Computed values

When a freestanding sheet of SnGeCr₂Te₆ is calculated with SCAN (remark: doubtful: it includes the strain energy of another functional's geometry), the mixing enthalpy ΔH_mix with respect to GeCrTe₃ and SnCrTe₃ in the same 2D structure is 7.710 meV atom⁻¹.